First-principles data

With r²SCAN+rVV10, we obtain for Na2MgSc2Te5 [P3m1] (temperature: 300) a largest eigenvalue of κ_lat (r2SCAN, phonon BTE, T = 300 K) of 2.18 W/(m K), a directionally averaged lattice thermal conductivity κl at 300 K for a monoisotopic composition (Peierls–Boltzmann equation, r2SCAN) of 1.69 W/(m K), a 4-phonon to total scattering rate ratio for heat-carrying modes (phonon BTE, r2SCAN, 300 K) of 17.0 %, a phonon mean free path at which the normalized cumulative κL reaches 0.5 (BTE with r2SCAN, T = 300 K) of 10.3 nm, an a-axis lattice thermal conductivity at 300 K (r2SCAN, phonon BTE) of 2.18 W/(m K) and a lattice contribution to the thermal conductivity along b at 300 K (Boltzmann transport, r2SCAN meta-GGA) of 2.18 W/(m K).